First-principles data

tetragonal rutile SnO2, Hf substituting for Sn, at the chemical potential limit most favorable to the defect | r2SCAN with HSE06 band edges | defect formation enthalpy with the Fermi energy at midgap 0.33 eV
TlHgScF6 (P312) | r²SCAN | EFG tensor eigenvalue Vzz for Hg 12.0 ×10²¹ V/m² | ηQ(Hg) 0.00 | magnitude of the Hg quadrupole coupling constant 112 MHz | position of the highest-frequency peak in the mercury NQR spectrum 56.0 MHz
ZnTe (P6422, no. 181) | HSE06 with spin–orbit coupling | thermoelectric power of the undoped crystal at 600 K -342 uV/K
TiMnAs (Pnma) | r2SCAN with spin–orbit coupling | μ_orb of Ti (spins ∥ a) -0.019 μ_B | μ_orb of Mn (spins ∥ a) 0.027 μ_B | m_orb(Ti) for M ∥ b -0.019 μ_B | m_orb(Mn) for M ∥ b 0.025 μ_B
Y2AuS (Cmcm) | r²SCAN | EFG tensor eigenvalue Vzz for Au -33.3 ×10²¹ V/m² | ηQ(Au) 0.24 | magnitude of the Au quadrupole coupling constant 440 MHz | position of the highest-frequency peak in the gold NQR spectrum 222 MHz
high-pressure clinoenstatite (MgSiO3) (C2/c), Ce on Mg's site, site 4e at 0 0.73 0.25, in the growth that favours it most | r2SCAN with HSE06 band edges | defect formation enthalpy with the Fermi energy at midgap 0.73 eV
Ca4Al6O13 (I-43m), at 300 K | r²SCAN | frequency below which phonons contribute 50% of κL 55 cm⁻¹ | frequency below which phonons contribute 90% of κL 229 cm⁻¹
AgAuSe2 (C2/m, no. 12) | r²SCAN | EFG tensor eigenvalue Vzz for Au 19.4 ×10²¹ V/m² | ηQ(Au) 0.41 | magnitude of the Au quadrupole coupling constant 256 MHz | position of the highest-frequency peak in the gold NQR spectrum 132 MHz
Fe2SeS (P4mm, no. 99) | HSE06 | computed electronic band gap 1.98 eV
V6O5F19 (P1, no. 1) | r2SCAN+U+rVV10 | E_hull 19 meV per atom
BiVO2(SeO3)2 (P21/c, no. 14), using the r²SCAN-relaxed structure | G0W0 from r2SCAN, plus r2SCAN's shift by spin-orbit coupling | computed minimum direct band gap 4.24 eV
a-O63.64La18.18Si18.18, Ni substituting for Si | HSE06 (remark: this method failed its lab check; a learned potential made the glass) | CTL standard deviation across sites, (-1/-2), relative to E_VBM 0.39 eV | CTL standard deviation across sites, (-2/-3), relative to E_VBM 0.40 eV
CsAuPuTe3 (P21/m, no. 11) | r2SCAN+rVV10 | average Bader charge of Cs 0.77 e | average Bader charge of Au -0.37 e | average Bader charge of Pu 1.61 e | average Bader charge of Te -0.67 e
Sr6AsP2 (Pnnm, no. 58) | r2SCAN+rVV10 | magnetization M 0.00 Bohr magnetons per atom
GaAs/amorphous AlO1.09N0.27 interface | r²SCAN (remark: a learned potential made the glass; this method failed its lab check) | density of the dielectric 2.942 g/cm3 | high-frequency dielectric constant of the insulator 2.980
Mg3AgIn12 (P4/mmm, no. 123) | r²SCAN | C44 3.3 GPa | C66 5.4 GPa
AuClF2 (Pnna, no. 52), 197Au Mössbauer parameters | r2SCAN+rVV10 | electric quadrupole splitting at the gold nucleus -1.17 mm/s | EFG tensor eigenvalue Vzz for Au -11.0 ×10²¹ V/m² | ηQ(Au) 0.03
Ba6Sc2Al4O15 (P2/c), Sc on Al's site, site 4g at 0.25 0.25 0.05, in the growth that favours it most | r2SCAN with HSE06 band edges (remark: further charges may be stable) | defect formation enthalpy with the Fermi energy at midgap 0.48 eV
bilayer with MgAl2Se4 on top of Bi2Se3 | r2SCAN+rVV10 (remark: unreliable, as it has next to no gap) | interface dipole -0.104 eV
Ca2Ir (I4/mcm, no. 140) | r²SCAN | magnitude of the Ir quadrupole coupling constant 559 MHz | position of the highest-frequency peak in the iridium NQR spectrum 279 MHz
rucklidgeite (PbBi2Te4) | HSE06 with spin–orbit coupling | undoped thermopower at 900 K with ∇T along a 15 uV/K
Ca2Ni3IrGa4 (P-4m2, no. 115) | r²SCAN | magnitude of the Ir quadrupole coupling constant 307 MHz | position of the highest-frequency peak in the iridium NQR spectrum 154 MHz
AgTeSeO6 (C2/c, no. 15) | r²SCAN | enthalpy of formation -0.58 eV/atom
Ge(BF4)2 (C2, no. 5) | r2SCAN+rVV10 | RMS atomic displacement (F, a axis, 298 K) 0.143 angstrom | r.m.s. amplitude of vibration of fluorine parallel to the b axis at 298 K 0.141 angstrom | rms vibrational amplitude of fluorine in the c direction at 298 K 0.153 angstrom
Fe5Ni4Cu (P-1, no. 2) | r2SCAN with spin–orbit coupling | anisotropy constant K 1.26 MJ/m³ | magnetic anisotropy ΔE 0.099 meV per magnetic atom | anisotropy field Ba 1.8 T | magnetic hardness parameter κ 0.71 | theoretical limit of the magnetic energy product (BH)_max 629 kJ/m³
Y3PtIn3Sn2 (P-62m, no. 189), neutral vacancy on the Sn sublattice, under tin-rich conditions | r²SCAN (remark: ends as Pt on Sn's site, 4.9 Å from a vacancy of Pt) | change in net magnetic moment 0.0 μ_B
In2P2O7 (P21/c, no. 14), hole transport | HSE06 with spin–orbit coupling (remark: The holes are so heavy that they may hop rather than move in bands, which the calculation assumes) | maximum S²σ/τ at 600 K 11 ×10¹⁰ W/(m K² s) | maximum S²σ/τ at 900 K 13 ×10¹⁰ W/(m K² s)
4H-SiC/amorphous Sr0.8Hf0.2O1.2 interface | r²SCAN (remark: a learned potential made the glass) | density of the dielectric 5.081 g/cm3 | high-frequency dielectric constant of the insulator 3.273
sillenite Bi12GeO20, O interstitial, at the chemical potential limit most favorable to the defect | r2SCAN with HSE06 band edges (remark: further charges may be stable) | formation energy in the +2 charge state with the Fermi level at the valence band maximum 0.14 eV
PtSbTe (Pmn21) | r2SCAN+rVV10 | EFG tensor eigenvalue Vzz for Pt -4.92 ×10²¹ V/m² | ηQ(Pt) 0.60
BaSrGa (I4mm) | r2SCAN+rVV10 | EFG tensor eigenvalue Vzz for Ba -1.14 ×10²¹ V/m² | ηQ(Ba) 0.00 | magnitude of the Ba quadrupole coupling constant 6.50 MHz | position of the highest-frequency peak in the barium NQR spectrum 3.25 MHz | EFG tensor eigenvalue Vzz for Sr 3.73 ×10²¹ V/m² | ηQ(Sr) 0.00
VMnSi4 (C2/m, no. 12) | r2SCAN with spin–orbit coupling | anisotropy constant K 0.035 MJ/m³ | magnetic anisotropy ΔE 0.016 meV per magnetic atom